{"formula": "Se", "sg": "No. 148", "xc": "DFT-PBE", "formation enthalpy [eV atom⁻¹]": 0.2, "experiment": "Se (amorphous): formation enthalpy 5 kJ/mol (relative to trigonal Se)"}
{"formula": "CaMn₄O₈", "sg": "No. 12", "xc": "r2SCAN+U", "formation enthalpy [eV atom⁻¹]": -2.2}
{"formula": "BaAl₂TeSe₃", "sg": "No. 5", "xc": "HSEsol", "formation enthalpy [eV atom⁻¹]": -1.4}
{"formula": "Tl2SnTe2", "sg": "Cm", "xc": "r2SCAN+rVV10", "formation enthalpy [eV atom⁻¹]": -0.3}
{"formula": "Na₃SrNbO₅", "sg": "No. 12", "xc": "r2SCAN+rVV10", "formation enthalpy [eV atom⁻¹]": -2.5}
{"formula": "Bi₂PdO₄", "sg": "No. 107", "xc": "r2SCAN+rVV10", "formation enthalpy [eV atom⁻¹]": -1.0}
{"formula": "CaHI", "sg": "P4/nmm", "xc": "r2SCAN+rVV10", "formation enthalpy [eV atom⁻¹]": -1.3}
{"formula": "SrAuSn₂", "sg": "No. 63", "xc": "DFT-r2SCAN", "formation enthalpy [eV atom⁻¹]": -0.6}